Computed values

HSE06 + transition-state theory with a kT/h prefactor gives the Si dangling bond with one back bond each to Ge, O and Si near the SiO2/Si0.5Ge0.5(001) interface (Si0.5Ge0.5 strained to Si) (0.7 Å into the Si0.5Ge0.5 from interface 2, total charge 0, reaction: Si-H + HF → Si-F + H2) (remark: one path at one site in one model; not checked against measurements) a log10 of the forward rate constant (s⁻¹) from the ZPE-corrected barrier at 125 °C of -2.3 and a log10 of the forward rate constant (s⁻¹) from the ZPE-corrected barrier at 400 °C of 4.1.